Formula; Method; Remark; Electronic energy change of the reaction, ΔE [eV]; Gibbs reaction energy at 200 °C, all gases at 1 bar each [eV]; Gibbs reaction energy at 300 °C, all gases at 1 bar each [eV]; Gibbs reaction energy at 400 °C, all gases at 1 bar each [eV]
reaction 3 RhCl(PF3)2(g) + 11/4 Si2H6(g) → Rh3Si4(s) + 6 PF3(g) + 3/2 SiCl2(g) + 33/4 H2(g); optB88-vdW//rev-vdW-DF2; this method missed its lab check, putting depositions too far uphill; -5.95; -12.33; -13.50; -14.67